Relaxed structures from a DFT study of a neutral Al atom on Ga's site in clean GaAs(110), strained by +3.0% in its plane

They can include metastable forms and reference structures, such as a clean host or a free molecule. Learned potentials proposed many of the starting structures, and made any amorphous part.

A slab (AlAs54Ga53H12), relaxed in r2SCAN+rVV10 with the first 24 atoms held:
120
Lattice="12.34 0 0 0 11.6343 0 0 0 30" pbc="T T F"
H 0 0.541 6.032
H 4.113 0.541 6.032
H 8.227 0.541 6.032
H 2.057 3.846 6
H 6.17 3.846 6
H 10.283 3.846 6
H 0 6.358 6.032
H 4.113 6.358 6.032
H 8.227 6.358 6.032
H 2.057 9.663 6
H 6.17 9.663 6
H 10.283 9.663 6
As 0 1.454 7.26
As 4.113 1.454 7.26
As 8.227 1.454 7.26
Ga 2.057 2.909 7.26
Ga 6.17 2.909 7.26
Ga 10.283 2.909 7.26
As 0 7.271 7.26
As 4.113 7.271 7.26
As 8.227 7.271 7.26
Ga 2.057 8.726 7.26
Ga 6.17 8.726 7.26
Ga 10.283 8.726 7.26
Ga 0 5.724 9.188
Ga 4.113 5.724 9.188
Ga 8.227 5.724 9.188
Ga 0 11.542 9.188
Ga 4.113 11.542 9.188
Ga 8.227 11.541 9.188
As 2.057 4.302 9.256
As 6.17 4.302 9.256
As 10.283 4.302 9.256
As 2.057 10.119 9.256
As 6.17 10.119 9.256
As 10.283 10.119 9.256
As 0 1.389 11.169
As 4.113 1.389 11.169
As 8.227 1.389 11.169
Ga 2.057 2.813 11.207
Ga 6.17 2.813 11.207
Ga 10.283 2.813 11.206
As 0 7.206 11.169
As 4.113 7.206 11.169
As 8.227 7.206 11.169
Ga 2.057 8.63 11.206
Ga 6.17 8.63 11.206
Ga 10.283 8.63 11.206
Ga 0 5.724 13.147
Ga 4.113 5.724 13.146
Ga 8.227 5.724 13.146
Ga 0 11.541 13.147
Ga 4.113 11.541 13.146
Ga 8.227 11.541 13.146
As 2.057 4.299 13.166
As 6.17 4.299 13.167
As 10.283 4.299 13.166
As 2.057 10.116 13.166
As 6.17 10.116 13.166
As 10.283 10.116 13.166
As 0 1.388 15.122
As 4.113 1.388 15.121
As 8.227 1.388 15.121
Ga 2.057 2.813 15.13
Ga 6.17 2.813 15.131
Ga 10.283 2.813 15.13
As 0 7.205 15.122
As 4.113 7.205 15.122
As 8.227 7.205 15.122
Ga 2.057 8.63 15.13
Ga 6.17 8.63 15.13
Ga 10.283 8.63 15.13
As 2.057 4.303 17.093
As 6.17 4.303 17.094
As 10.283 4.303 17.093
Ga 0 5.729 17.102
Ga 4.113 5.729 17.101
Ga 8.227 5.729 17.101
As 2.057 10.121 17.092
As 6.17 10.121 17.092
As 10.283 10.121 17.092
Ga 0 11.547 17.102
Ga 4.113 11.547 17.101
Ga 8.227 11.547 17.101
As 0 1.382 19.079
As 4.114 1.381 19.079
As 8.227 1.381 19.079
Ga 2.057 2.818 19.053
Ga 6.17 2.82 19.055
Ga 10.283 2.818 19.053
As 0 7.2 19.078
As 4.112 7.2 19.077
As 8.228 7.2 19.077
Ga 2.056 8.637 19.052
Ga 6.17 8.635 19.051
Ga 10.284 8.637 19.052
As 2.056 4.331 21.033
As 6.17 4.333 21.041
As 10.284 4.331 21.033
As 2.058 10.148 21.031
As 6.17 10.147 21.032
As 10.282 10.148 21.031
Ga 0 5.753 21.102
Ga 4.112 5.754 21.1
Ga 8.228 5.754 21.1
Ga 0 11.569 21.104
Ga 4.115 11.57 21.107
Ga 8.226 11.57 21.106
Ga 2.055 2.422 22.536
Al 6.17 2.416 22.531
Ga 10.285 2.421 22.536
Ga 2.057 8.238 22.532
Ga 6.17 8.237 22.533
Ga 10.284 8.238 22.532
As 0 1.255 23.194
As 4.109 1.256 23.193
As 8.23 1.256 23.193
As 0 7.071 23.193
As 4.113 7.07 23.192
As 8.227 7.07 23.192

A slab (AlAs54Ga53H12), relaxed in r2SCAN+rVV10 with the first 24 atoms held:
120
Lattice="12.34 0 0 0 11.6343 0 0 0 30" pbc="T T F"
H 0 0.541 6.032
H 4.113 0.541 6.032
H 8.227 0.541 6.032
H 2.057 3.846 6
H 6.17 3.846 6
H 10.283 3.846 6
H 0 6.358 6.032
H 4.113 6.358 6.032
H 8.227 6.358 6.032
H 2.057 9.663 6
H 6.17 9.663 6
H 10.283 9.663 6
As 0 1.454 7.26
As 4.113 1.454 7.26
As 8.227 1.454 7.26
Ga 2.057 2.909 7.26
Ga 6.17 2.909 7.26
Ga 10.283 2.909 7.26
As 0 7.271 7.26
As 4.113 7.271 7.26
As 8.227 7.271 7.26
Ga 2.057 8.726 7.26
Ga 6.17 8.726 7.26
Ga 10.283 8.726 7.26
Ga 0 5.725 9.188
Ga 4.113 5.725 9.188
Ga 8.227 5.725 9.188
Ga 0 11.542 9.188
Ga 4.113 11.542 9.188
Ga 8.227 11.542 9.188
As 2.057 4.302 9.256
As 6.17 4.302 9.256
As 10.283 4.302 9.256
As 2.057 10.119 9.256
As 6.17 10.119 9.256
As 10.283 10.119 9.256
As 0 1.389 11.169
As 4.113 1.389 11.169
As 8.227 1.389 11.169
Ga 2.057 2.813 11.206
Ga 6.17 2.813 11.206
Ga 10.283 2.813 11.206
As 0 7.206 11.169
As 4.113 7.206 11.169
As 8.227 7.206 11.169
Ga 2.057 8.63 11.206
Ga 6.17 8.63 11.206
Ga 10.283 8.63 11.206
Ga 0 5.725 13.146
Ga 4.113 5.725 13.146
Ga 8.227 5.725 13.146
Ga 0 11.542 13.146
Ga 4.113 11.542 13.147
Ga 8.227 11.542 13.146
As 2.057 4.299 13.166
As 6.17 4.299 13.166
As 10.283 4.299 13.166
As 2.057 10.116 13.166
As 6.17 10.116 13.166
As 10.283 10.116 13.166
As 0 1.388 15.121
As 4.113 1.388 15.121
As 8.227 1.388 15.121
Ga 2.057 2.813 15.129
Ga 6.17 2.813 15.129
Ga 10.283 2.814 15.129
As 0 7.205 15.121
As 4.113 7.205 15.121
As 8.226 7.205 15.121
Ga 2.057 8.631 15.13
Ga 6.17 8.631 15.13
Ga 10.283 8.63 15.129
As 2.056 4.304 17.091
As 6.17 4.304 17.091
As 10.283 4.304 17.091
Ga 0 5.73 17.101
Ga 4.113 5.73 17.1
Ga 8.226 5.73 17.101
As 2.057 10.122 17.091
As 6.17 10.122 17.091
As 10.283 10.121 17.09
Ga 0 11.547 17.1
Ga 8.227 11.547 17.1
Ga 4.113 11.551 17.103
Ga 2.058 2.819 19.05
Ga 6.169 2.819 19.05
Ga 10.283 8.636 19.05
As 0 1.382 19.077
As 4.113 1.38 19.086
As 8.227 1.382 19.077
Ga 10.283 2.818 19.051
As 0 7.2 19.077
As 4.113 7.2 19.077
As 8.227 7.2 19.077
Ga 2.056 8.636 19.051
Ga 6.171 8.636 19.05
As 2.056 4.334 21.028
As 6.171 4.334 21.028
As 10.283 4.331 21.03
As 10.284 10.148 21.03
As 2.057 10.15 21.032
As 6.17 10.15 21.032
Ga -0.001 5.753 21.102
Ga 4.114 5.754 21.101
Ga 8.228 5.753 21.102
Al 4.114 11.571 21.117
Ga 8.229 11.566 21.101
Ga 12.338 11.567 21.101
Ga 2.054 2.423 22.526
Ga 6.173 2.423 22.526
Ga 10.283 2.421 22.531
Ga 2.053 8.237 22.529
Ga 6.174 8.237 22.529
Ga 10.283 8.239 22.531
As 0 1.254 23.189
As 4.113 1.271 23.192
As 8.227 1.254 23.189
As 4.113 7.074 23.188
As 8.228 7.07 23.193
As 12.338 7.07 23.193

A slab (AlAs54Ga53H12), relaxed in r2SCAN+rVV10 with the first 24 atoms held:
120
Lattice="12.34 0 0 0 11.6343 0 0 0 30" pbc="T T F"
H 0 0.541 6.032
H 4.113 0.541 6.032
H 8.227 0.541 6.032
H 2.057 3.846 6
H 6.17 3.846 6
H 10.283 3.846 6
H 0 6.358 6.032
H 4.113 6.358 6.032
H 8.227 6.358 6.032
H 2.057 9.663 6
H 6.17 9.663 6
H 10.283 9.663 6
As 0 1.454 7.26
As 4.113 1.454 7.26
As 8.227 1.454 7.26
Ga 2.057 2.909 7.26
Ga 6.17 2.909 7.26
Ga 10.283 2.909 7.26
As 0 7.271 7.26
As 4.113 7.271 7.26
As 8.227 7.271 7.26
Ga 2.057 8.726 7.26
Ga 6.17 8.726 7.26
Ga 10.283 8.726 7.26
Ga 0 5.725 9.188
Ga 4.113 5.725 9.188
Ga 8.227 5.725 9.188
Ga 0 11.542 9.188
Ga 4.113 11.542 9.188
Ga 8.227 11.542 9.188
As 2.057 4.302 9.256
As 6.17 4.302 9.255
As 10.283 4.302 9.256
As 2.057 10.119 9.256
As 6.17 10.119 9.256
As 10.283 10.119 9.256
As 0 1.389 11.169
As 4.113 1.389 11.169
As 8.227 1.389 11.169
Ga 2.057 2.813 11.206
Ga 6.17 2.812 11.205
Ga 10.283 2.813 11.206
As 0 7.206 11.169
As 4.113 7.206 11.169
As 8.227 7.206 11.169
Ga 2.057 8.63 11.206
Ga 6.17 8.63 11.206
Ga 10.283 8.63 11.206
Ga 0 5.724 13.146
Ga 4.113 5.724 13.146
Ga 8.227 5.724 13.146
Ga 0 11.542 13.146
Ga 4.114 11.542 13.146
Ga 8.227 11.542 13.146
As 2.057 4.299 13.166
As 6.17 4.299 13.164
As 10.283 4.299 13.166
As 2.057 10.117 13.165
As 6.17 10.117 13.166
As 10.284 10.117 13.165
As 0 1.388 15.121
As 4.114 1.388 15.122
As 8.226 1.388 15.122
Ga 2.057 2.813 15.13
Ga 6.17 2.817 15.128
Ga 10.283 2.813 15.129
As 0 7.205 15.121
As 4.112 7.207 15.12
As 8.228 7.207 15.119
Ga 2.056 8.631 15.128
Ga 6.17 8.631 15.13
Ga 10.284 8.631 15.128
As 2.057 4.304 17.091
As 6.17 4.308 17.091
As 10.283 4.304 17.091
Ga 0 5.729 17.101
Ga 4.113 5.732 17.098
Ga 8.227 5.733 17.098
As 2.056 10.119 17.091
As 6.17 10.121 17.092
As 10.284 10.119 17.091
Ga 0 11.547 17.101
Ga 4.111 11.546 17.102
Ga 8.229 11.546 17.102
Al 6.17 2.822 19.05
As 0 1.383 19.077
As 4.115 1.384 19.078
As 8.226 1.384 19.078
Ga 2.056 2.817 19.051
Ga 10.285 2.817 19.051
As 0 7.199 19.078
As 4.114 7.198 19.078
As 8.226 7.198 19.078
Ga 2.057 8.635 19.052
Ga 6.17 8.635 19.052
Ga 10.283 8.635 19.052
As 2.056 4.33 21.032
As 6.17 4.328 21.032
As 10.284 4.33 21.032
As 2.056 10.148 21.032
As 6.17 10.148 21.032
As 10.284 10.148 21.032
Ga 0 5.751 21.102
Ga 4.113 5.751 21.104
Ga 8.227 5.751 21.105
Ga 0 11.57 21.102
Ga 4.112 11.568 21.102
Ga 8.229 11.568 21.102
Ga 2.056 2.421 22.533
Ga 6.17 2.418 22.538
Ga 10.284 2.42 22.533
Ga 2.056 8.238 22.532
Ga 6.17 8.238 22.532
Ga 10.284 8.238 22.532
As 0 1.253 23.192
As 4.111 1.251 23.195
As 8.229 1.251 23.195
As 0 7.071 23.192
As 4.113 7.072 23.192
As 8.227 7.072 23.192

A slab (AlAs54Ga53H12), relaxed in r2SCAN+rVV10 with the first 24 atoms held:
120
Lattice="12.34 0 0 0 11.6343 0 0 0 30" pbc="T T F"
H 0 0.541 6.032
H 4.113 0.541 6.032
H 8.227 0.541 6.032
H 2.057 3.846 6
H 6.17 3.846 6
H 10.283 3.846 6
H 0 6.358 6.032
H 4.113 6.358 6.032
H 8.227 6.358 6.032
H 2.057 9.663 6
H 6.17 9.663 6
H 10.283 9.663 6
As 0 1.454 7.26
As 4.113 1.454 7.26
As 8.227 1.454 7.26
Ga 2.057 2.909 7.26
Ga 6.17 2.909 7.26
Ga 10.283 2.909 7.26
As 0 7.271 7.26
As 4.113 7.271 7.26
As 8.227 7.271 7.26
Ga 2.057 8.726 7.26
Ga 6.17 8.726 7.26
Ga 10.283 8.726 7.26
Ga 0 5.725 9.188
Ga 4.113 5.725 9.188
Ga 8.227 5.725 9.188
Ga 0 11.542 9.188
Ga 4.113 11.542 9.188
Ga 8.227 11.542 9.188
As 2.057 4.302 9.256
As 6.17 4.302 9.256
As 10.283 4.302 9.256
As 2.057 10.119 9.256
As 6.17 10.119 9.255
As 10.283 10.119 9.255
As 0 1.389 11.169
As 4.113 1.389 11.168
As 8.227 1.389 11.169
Ga 2.057 2.813 11.206
Ga 6.17 2.813 11.206
Ga 10.283 2.813 11.206
As 0 7.206 11.168
As 4.113 7.206 11.169
As 8.227 7.206 11.168
Ga 2.057 8.63 11.206
Ga 6.17 8.63 11.206
Ga 10.283 8.63 11.206
Ga -0.001 5.725 13.145
Ga 4.113 5.725 13.146
Ga 8.227 5.725 13.145
Ga 0 11.542 13.146
Ga 4.114 11.544 13.146
Ga 8.227 11.542 13.146
As 2.056 4.3 13.165
As 6.171 4.3 13.165
As 10.283 4.299 13.165
As 2.057 10.116 13.166
As 6.17 10.116 13.166
As 10.283 10.116 13.165
As 0 1.388 15.121
As 4.113 1.39 15.123
As 8.226 1.388 15.121
Ga 2.057 2.815 15.128
Ga 6.17 2.816 15.128
Ga 10.283 2.813 15.129
As -0.001 7.204 15.12
As 4.113 7.206 15.121
As 8.228 7.204 15.12
Ga 2.054 8.63 15.129
Ga 6.173 8.629 15.129
Ga 10.283 8.631 15.129
As 2.057 4.304 17.091
As 6.17 4.304 17.091
As 10.283 4.304 17.091
Ga 0 5.73 17.1
Ga 4.113 5.73 17.101
Ga 8.227 5.73 17.101
As 2.055 10.121 17.091
As 6.171 10.121 17.091
As 10.283 10.121 17.091
Al 4.113 11.545 17.1
Ga 8.229 11.546 17.101
Ga 12.338 11.546 17.101
As 0 1.383 19.077
As 4.113 1.386 19.074
As 8.227 1.383 19.078
Ga 2.057 2.821 19.053
Ga 6.17 2.821 19.053
Ga 10.283 2.819 19.052
As -0.001 7.199 19.078
As 4.113 7.2 19.077
As 8.227 7.198 19.078
Ga 2.054 8.635 19.052
Ga 6.172 8.635 19.051
Ga 10.283 8.636 19.052
As 2.057 4.332 21.033
As 6.17 4.332 21.033
As 10.283 4.331 21.032
As 2.057 10.15 21.03
As 6.17 10.15 21.03
As 10.284 10.15 21.031
Ga 0 5.752 21.103
Ga 4.114 5.753 21.102
Ga 8.227 5.752 21.103
Ga 0 11.57 21.102
Ga 4.114 11.574 21.101
Ga 8.227 11.57 21.102
Ga 2.057 2.421 22.533
Ga 6.169 2.421 22.533
Ga 10.283 2.421 22.532
Ga 2.057 8.24 22.531
Ga 6.17 8.24 22.531
Ga 10.283 8.239 22.532
As 0 1.255 23.191
As 4.113 1.254 23.194
As 8.227 1.255 23.192
As 0 7.073 23.191
As 4.113 7.073 23.191
As 8.226 7.073 23.191

A slab (AlAs54Ga53H12), relaxed in r2SCAN+rVV10 with the first 24 atoms held:
120
Lattice="12.34 0 0 0 11.6343 0 0 0 30" pbc="T T F"
H 0 0.541 6.032
H 4.113 0.541 6.032
H 8.227 0.541 6.032
H 2.057 3.846 6
H 6.17 3.846 6
H 10.283 3.846 6
H 0 6.358 6.032
H 4.113 6.358 6.032
H 8.227 6.358 6.032
H 2.057 9.663 6
H 6.17 9.663 6
H 10.283 9.663 6
As 0 1.454 7.26
As 4.113 1.454 7.26
As 8.227 1.454 7.26
Ga 2.057 2.909 7.26
Ga 6.17 2.909 7.26
Ga 10.283 2.909 7.26
As 0 7.271 7.26
As 4.113 7.271 7.26
As 8.227 7.271 7.26
Ga 2.057 8.726 7.26
Ga 6.17 8.726 7.26
Ga 10.283 8.726 7.26
Ga 0 5.725 9.188
Ga 4.113 5.725 9.189
Ga 8.227 5.725 9.188
Ga 0 11.542 9.188
Ga 4.113 11.543 9.188
Ga 8.227 11.542 9.188
As 2.056 4.303 9.255
As 6.171 4.303 9.255
As 10.283 4.302 9.256
As 2.057 10.119 9.256
As 6.17 10.119 9.256
As 10.283 10.119 9.255
As 0 1.389 11.169
As 4.113 1.39 11.17
As 8.226 1.389 11.169
Ga 2.057 2.815 11.204
Ga 6.17 2.814 11.204
Ga 10.283 2.812 11.206
As -0.001 7.205 11.169
As 4.113 7.206 11.169
As 8.227 7.205 11.169
Ga 2.054 8.629 11.206
Ga 6.172 8.629 11.206
Ga 10.283 8.63 11.206
Ga 0 5.724 13.146
Ga 4.113 5.725 13.146
Ga 8.227 5.724 13.146
Al 4.113 11.54 13.147
Ga 8.228 11.541 13.146
Ga 12.338 11.54 13.146
As 2.057 4.299 13.166
As 6.17 4.299 13.166
As 10.283 4.299 13.166
As 2.056 10.116 13.166
As 6.171 10.116 13.166
As 10.283 10.116 13.166
As 0 1.388 15.121
As 4.113 1.391 15.119
As 8.226 1.388 15.121
Ga 2.057 2.815 15.132
Ga 6.17 2.816 15.131
Ga 10.283 2.813 15.13
As -0.001 7.204 15.122
As 4.113 7.205 15.121
As 8.227 7.204 15.122
Ga 2.054 8.629 15.13
Ga 6.172 8.629 15.13
Ga 10.283 8.631 15.13
As 2.056 4.305 17.092
As 6.171 4.305 17.092
As 10.283 4.303 17.092
Ga -0.001 5.73 17.102
Ga 4.113 5.73 17.101
Ga 8.227 5.73 17.102
As 2.057 10.121 17.091
As 6.17 10.121 17.091
As 10.283 10.121 17.092
Ga 0 11.547 17.101
Ga 4.113 11.55 17.101
Ga 8.227 11.547 17.101
As 0 1.383 19.078
As 4.113 1.382 19.079
As 8.227 1.382 19.078
Ga 2.057 2.819 19.052
Ga 6.17 2.819 19.052
Ga 10.283 2.819 19.052
As 0 7.2 19.078
As 4.113 7.2 19.078
As 8.227 7.2 19.078
Ga 2.057 8.637 19.051
Ga 6.17 8.636 19.051
Ga 10.283 8.636 19.052
As 2.057 4.332 21.031
As 6.17 4.332 21.031
As 10.283 4.332 21.031
As 2.057 10.149 21.031
As 6.17 10.149 21.031
As 10.284 10.149 21.032
Ga 0 5.753 21.102
Ga 4.114 5.753 21.102
Ga 8.227 5.752 21.102
Ga 0 11.57 21.102
Ga 4.114 11.569 21.103
Ga 8.227 11.57 21.102
Ga 2.057 2.422 22.532
Ga 6.17 2.422 22.532
Ga 10.283 2.422 22.532
Ga 2.056 8.239 22.532
Ga 6.17 8.239 22.532
Ga 10.283 8.239 22.532
As 0 1.255 23.191
As 4.113 1.255 23.192
As 8.227 1.255 23.191
As 0 7.072 23.192
As 4.113 7.072 23.191
As 8.227 7.072 23.191
